First-principles data

At the transition-state theory on rev-vdW-DF2//r2SCAN+rVV10 level, the reaction TiCl4 → TiCl2* + Cl* + Cl* (in which further bonds part too) on bare Mo(110) (1.12 nm² cell, gas at 10 Pa) (remark: this method missed its lab check on sticking probabilities; a higher saddle may lie on the way; an unconfirmed saddle; other bonds change too; the adsorbed molecule has a nearly broken bond; the product can fall back, so it assumes a further step that takes 1 s; the saddle may be that of another motion; with estimated vibrations) shows a log10(net TOF / s⁻¹) at 150 °C, without competing reactions of 1.0, a log10(net TOF / s⁻¹) at 250 °C, without competing reactions of 0.7, a log10(net TOF / s⁻¹) at 350 °C, without competing reactions of 0.4 and a log10(net TOF / s⁻¹) at 450 °C, without competing reactions of 0.3.

According to LAK with a full core hole on r2SCAN geometries, an O atom (neighbours Ga at 1.84 Å (which has 4 O), Zn at 2.01 Å (3 O), Zn at 2.10 Å (4 O), In at 2.21 Å (6 O); 3.74 Å from the defect) at an O vacancy (charge +2; the missing O was bonded to 3 In and 1 Zn; nearest metals In at 2.1 Å, In at 2.2 Å, Zn at 2.4 Å, In at 2.8 Å and Zn at 3.5 Å) in amorphous In-Ga-Zn oxide (In:Ga:Zn = 1:1:2) (1 eV broadening, energy scale calibrated to ZnO's measured peak) (remark: such values missed their lab check; a learned potential made the glass; includes a lasting rearrangement of the glass) has an oxygen K-edge XAS onset (0.25 Mb cross-section threshold) of 532.21 eV, an absorption-weighted mean photon energy ⟨E⟩ at the O K edge from 528 to 548 eV of 538.49 eV, an O K-edge XAS peak position (1st of 4 peaks) of 535.6 eV, an E_peak (O K-edge XAS, 2nd of 4 peaks) of 538.5 eV, an O K-edge absorption peak energy (3rd of 4 peaks) of 543.3 eV and a photon energy of the 4th of 4 absorption maxima at the oxygen K edge of 546.3 eV.

According to transition-state theory on r2SCAN+rVV10, the reaction Ru(EtCp)2 → C14H17Ru* + H* (by C-H scission; Ru(EtCp)2 = bis(ethylcyclopentadienyl)ruthenium) on bare Ru(0001) surface (surface cell area 1.01 nm², p = 10 Pa) (remark: this method missed its lab check on sticking probabilities; a higher saddle may lie on the way; assumes that the H is carried off; crowded by its periodic images; the adsorbed molecule has a nearly broken bond) has a log10(net TOF / s⁻¹) at 150 °C, without competing reactions of 4.2, a log10(net TOF / s⁻¹) at 250 °C, without competing reactions of 4.1, a log10(net TOF / s⁻¹) at 350 °C, without competing reactions of 4.1 and a log10(net TOF / s⁻¹) at 450 °C, without competing reactions of 4.1.

According to LAK on r2SCAN geometries, a Zn atom (neighbours O at 1.94, 1.96 and 1.98 Å; H at 1.64 Å; nearest metal Zn at 2.85 Å; 1.64 Å from the defect) at interstitial H (charge -1; as H on metal; nearest metals Zn at 1.6 Å, In at 2.1 Å, Zn at 2.1 Å, Ga at 3.0 Å and In at 3.2 Å) in InGaZnO4 in a low-density amorphous state at 4.75 g/cm³ (remark: such values missed their lab check; a learned potential made the glass; usually not the lowest form at this charge) has a zinc-67 quadrupolar coupling C_Q of 17.9 MHz and a ηQ of 0.82.

At the r2SCAN on HSE06 geometries level, As on Si's site next to As on Si's site in α-quartz SiO2 (P3221) (charge +1, spin 1/2, about C1 symmetry, nucleus: O with 2 As at 1.68 to 2.00 Å, 2.0 Å from the atom with the most spin) (remark: this charge is never the stable one) shows an oxygen-17 quadrupole coupling constant (QCC) of -8.09 MHz and a net unpaired spin inside the atomic Voronoi polyhedron of 0.257 electrons.

At the r2SCAN + T-matrix and Boltzmann transport level, Zn on Si's site in beta-Si3N4 (P63/m) (charge -2, no free-carrier scattering, 1e20 defects/cm³) (remark: this method missed its lab check on dopants that give free carriers; the defect's scattering is probably a little low; this method makes the pure crystal's conductivity far too high) shows an average rate of phonon scattering by defects at 2 THz of 1.3 ns⁻¹, an average rate of phonon scattering by defects at 3 THz of 27 ns⁻¹, an average rate of phonon scattering by defects at 4 THz of 130 ns⁻¹, an average rate of phonon scattering by defects at 6 THz of 160 ns⁻¹, an average rate of phonon scattering by defects at 8 THz of 170 ns⁻¹ and an average rate of phonon scattering by defects at 12 THz of 140 ns⁻¹.

At the transition-state theory on optB88-vdW//r2SCAN+rVV10 level, the reaction C5H9O2* + H2O → tBuCOOH + OH* at a full inhibitor layer of pivalic acid (bound by tBuCOOH → C5H9O2* + ½ H2; 3.4 per nm²) on bare Cu(111) surface (surface cell area 1.48 nm², p = 10 Pa) (remark: r2SCAN+rVV10 missed its lab check on layers' densities and losses; a higher saddle may lie on the way) shows an Ea(from adsorbed state, 250 °C) in the Arrhenius rate law of 0.63 eV, a log10 of the first-order rate constant for reaction of the adsorbed species, in s⁻¹, at 250 °C of 7.6 and a lg of the reactive collision probability at the surface at 250 °C of -5.6.

According to HSE06, wurtzite-type GaN substituted with calcium on 12.5% of the cation sites and compensating nitrogen vacancies on 4.17% of the nitrogen sites (fully relaxed, single Ga42Ca6N46 SQS) (remark: this method missed its lab check) has a theoretical bandgap (counting any defect levels) of 1.2 eV.